| crystal | case | functional | remark | reacting Si-Cl distance at the transition state [Å] | reacting Ta-O distance at the transition state [Å] | reacting Si-O distance at the transition state [Å] | reacting Ta-Cl distance at the transition state [Å] |
|---|---|---|---|---|---|---|---|
| SiOCH model surface of methylated a-SiO2 (2.8 Si-CH3/nm², 1.4 OH/nm²) | reaction O-[C3H9Si]* + TaCl5 → O-TaCl4* + [C3H9Si]Cl at a full inhibitor layer of (dimethylamino)trimethylsilane (bound by SiMe3(NMe2) + H* → SiC3H9* + C2H7N; 0.7 per nm²), slab cell with a surface area of 1.45 nm² | r2SCAN+rVV10 | one patch of a glass that a learned potential made; the slab may have a lower form | 2.51 | 2.13 | 2.31 | 2.43 |